According to r2SCAN+rVV10, BaCaMgSb2 (Cmc21) (at 600 K) has a median mean free path Λ of thermal energy carriers of 14 nm, a median phonon group velocity (heat-carrying modes) of 2.0 km s⁻¹ and a median phonon lifetime (heat-carrying modes) of 5.9 ps.